DFT results

Calculations on YSc6InN8 in C2/m with PET-OMAD-S (machine-learned potential) yield a bulk modulus of 192 GPa.

In experiments on unstrained SiC (β (cubic, diamond-type), F-43m), the band gap is 2.2 eV. With HSE06@PBE, we obtain for beta-SiC (uniaxially strained by +3% along [110]) a computed band gap of 1.97 eV.